DFT results

Calculations on monoclinic Ge5SeS4 [No. 12] with r2SCAN yield a reflectance (450 nm) of 73 %, a reflectance (550 nm) of 63 %, a reflectance (633 nm) of 61 % and a reflectance (650 nm) of 61 %.
With r2SCAN, we obtain for orthorhombic Fe2CoB2 [No. 71] a reflectance (450 nm) of 51 %, a reflectance (550 nm) of 55 %, a reflectance (633 nm) of 57 % and a reflectance (650 nm) of 57 %.
Calculations on tetragonal SrMg2Pd2 [No. 139] with r2SCAN yield a reflectance (450 nm) of 54 %, a reflectance (550 nm) of 68 %, a reflectance (633 nm) of 73 % and a reflectance (650 nm) of 73 %.
With r2SCAN, we obtain for Rh3B [Imm2] a reflectance (450 nm) of 67 %, a reflectance (550 nm) of 67 %, a reflectance (633 nm) of 67 % and a reflectance (650 nm) of 68 %.
With r2SCAN+rVV10, we obtain for orthorhombic Sr3Rh [No. 63] a reflectance (450 nm) of 50 %, a reflectance (550 nm) of 49 %, a reflectance (633 nm) of 54 % and a reflectance (650 nm) of 54 %.
Calculations on tetragonal MgRu2Si2 [No. 139] with r2SCAN yield a reflectance (450 nm) of 47 %, a reflectance (550 nm) of 54 %, a reflectance (633 nm) of 59 % and a reflectance (650 nm) of 59 %.
With r2SCAN, we obtain for tetragonal Zr2SnSiTe2 [No. 115] a reflectance (450 nm) of 47 %, a reflectance (550 nm) of 49 %, a reflectance (633 nm) of 47 % and a reflectance (650 nm) of 47 %.
With r2SCAN, we obtain for monoclinic In6Ga5Sn [No. 12] a reflectance (450 nm) of 85 %, a reflectance (550 nm) of 84 %, a reflectance (633 nm) of 84 % and a reflectance (650 nm) of 84 %.
Calculations on monoclinic Zn2Ga7Al2 [No. 12] with r2SCAN yield a reflectance (450 nm) of 87 %, a reflectance (550 nm) of 86 %, a reflectance (633 nm) of 86 % and a reflectance (650 nm) of 86 %.
Calculations on tetragonal Sr2Pd3PtAs4 [No. 115] with r2SCAN yield a reflectance (450 nm) of 30 %, a reflectance (550 nm) of 53 %, a reflectance (633 nm) of 59 % and a reflectance (650 nm) of 61 %.
Calculations on rhombohedral Ca4Ag2ZnGa [No. 166] with r2SCAN yield a reflectance (450 nm) of 46 %, a reflectance (550 nm) of 32 %, a reflectance (633 nm) of 64 % and a reflectance (650 nm) of 68 %.
Calculations on tetragonal Sc2MgAl [No. 123] with r2SCAN yield a reflectance (450 nm) of 56 %, a reflectance (550 nm) of 60 %, a reflectance (633 nm) of 59 % and a reflectance (650 nm) of 59 %.
With r2SCAN, we obtain for VWMn2 [P4/mmm] a reflectance (450 nm) of 48 %, a reflectance (550 nm) of 48 %, a reflectance (633 nm) of 49 % and a reflectance (650 nm) of 50 %.
Calculations on hexagonal Zr4AlSnC2 [No. 187] with r2SCAN yield a reflectance (450 nm) of 45 %, a reflectance (550 nm) of 45 %, a reflectance (633 nm) of 46 % and a reflectance (650 nm) of 47 %.
Calculations on monoclinic TiTaMo [No. 12] with r2SCAN yield a reflectance (450 nm) of 52 %, a reflectance (550 nm) of 54 %, a reflectance (633 nm) of 57 % and a reflectance (650 nm) of 58 %.
With r2SCAN, we obtain for CaNiAsH2 [P63/mmc] a reflectance (450 nm) of 44 %, a reflectance (550 nm) of 39 %, a reflectance (633 nm) of 34 % and a reflectance (650 nm) of 34 %.